Calculated properties

HgOS [P6_3] by HSEsol => net moment 0.00 μB per atom
CoTe3 [P2_1/c] by DFT (r2SCAN) => largest atomic moment 0.73 μB, magnetisation 0.05 T, size of the spin polarisation at Fermi level 36 %, lead of parallel spins over the best other order 8 meV per magnetic atom
In3Se4S [Cm] by r2SCAN+rVV10 => energy of formation -0.57 eV per atom
Hf3BN(301) surface [Pnma] by DFT (r2SCAN) => surface energy 2.45 J/m²
Sr2SnO3 [P2_1/c] by derived from HSE06, and from the study of doping limits (r2SCAN, against HSE06's band edges) => span between the two doping limits 1.50 eV
Ti2Mo2Rh2C2N [P6_3mc], spin-unpolarized by DFT (r2SCAN) => density 8.47 g/cm³, cohesive energy 6.48 eV/atom, states at Fermi level 0.485 per eV per atom
Ti2MnCo3(01-12) surface [R-3m] by DFT (r2SCAN) => surface energy 2.47 J/m²
Pt3AgSn6 [I4/mmm] by DFT (r2SCAN) => volume 21.7 Å³ per atom